DFT results

Formula, Symmetry, System, Method, Remark, Result
CH₃N(C)CHC* dissociation into CH₃NC* and CHC* on Co(0001), -, -, harmonic transition-state theory on RPBE//rev-vdW-DF2, -, "200 °C forward rate constant, log10(k/s⁻¹) -0.1; 300 °C forward rate constant, log10(k/s⁻¹) 2.2; 400 °C forward rate constant, log10(k/s⁻¹) 3.9; base-10 logarithm of the per-site reverse rate constant in s⁻¹ at 300 °C and unit coverages -0.7"
diamond cubic Si, Fd-3m, "Ge on Si's site next to interstitial C, charge 0, Cs symmetry, local vibrational mode: the 2nd highest of 2, mainly a stretch of Si-C", DFT-r2SCAN, -, fractional contribution of the defect's carbon atom to the kinetic energy of the mode 0.75; mode KE fraction on one Si (1.73 Å from defect C) 0.21; mode KE fraction on one Si (1.80 Å from defect C) 0.04; displacement angle θ relative to ⟨100⟩ (defect C) 26 °
7 atomic layers of N-terminated rocksalt TiN(111) between MnP-type NiSi(010) leads, -, "written from the bottom layer up, lattice-matched with 4:15:4 surface cells, strains up to 3.7%, close-packed rows misoriented by 5° at the lower interface and 5° at the upper", DFT-r2SCAN, an idealized interface, interface distance d_int between TiN and the top NiSi 1.59 Å; shortest N–Si interatomic distance at the upper NiSi/TiN interface 1.72 Å; shortest N–Ni interatomic distance at the upper NiSi/TiN interface 1.84 Å; shortest Ti–Si interatomic distance at the upper NiSi/TiN interface 2.79 Å; shortest Ti–Ni interatomic distance at the upper NiSi/TiN interface 2.70 Å
As₂Se₃ (arsenic selenide), C2/m, "W at the As position, Wyckoff letter i, multiplicity 4, bonded to 6 Se, mean bond length 2.68 Å", r2SCAN+rVV10, this charge state isn't settled, "shortest W–As bond length, q = -1 2.58 Å; W off-site displacement, q = -1 0.56 Å; shortest W–As bond length, q = -3 2.41 Å; W off-site displacement, q = -3 0.49 Å"
"CH₃OH(ads) → CH₃O(ads) + H(ads) on NiSi(010) (Ni/Si termination, b < a < c)", -, -, optB88-vdW//rev-vdW-DF2, the same calculation in rev-vdW-DF2 missed its lab check, reaction barrier measured from the adsorbed reactant 0.15 eV; TS energy vs. gas-phase reactant -0.71 eV
isolated neutral Sc–Nb atom pair, -, lowest-energy spin-unrestricted solution found, scalar-relativistic r2SCAN, -, net number of unpaired electrons at 0.7 Å 0.00; net number of unpaired electrons at 0.8 Å 0.00; net number of unpaired electrons at 0.9 Å 0.00; net number of unpaired electrons at 1 Å 2; net number of unpaired electrons at 1.1 Å 2; net number of unpaired electrons at 2 Å 2
amorphous In-Ga-Zn oxide (In:Ga:Zn = 1:1:4), -, "O atom (bonded to 1 In, 1 Ga and 1 Zn; 3.34 Å from the defect) at an O vacancy holding one H (charge -1; as H on metal; the missing O was bonded to 1 In and 2 Zn; nearest metals Zn at 1.9 Å, Zn at 1.9 Å, In at 2.5 Å, Zn at 3.0 Å and Ga at 3.1 Å)", HSE06 on r2SCAN geometries, "such values missed their lab check; a learned potential made the glass; metals trap two of the electrons, and in HSE06 such forms are almost never as stable as charge +1; includes a lasting rearrangement of the glass", ¹⁷O quadrupolar coupling constant C_Q 4.71 MHz
COH(a) → OH(a) + C(a) on the iridium (111) surface, -, -, optB88-vdW//rev-vdW-DF2, the same calculation in rev-vdW-DF2 missed its lab check, reaction barrier measured from the adsorbed reactant 1.70 eV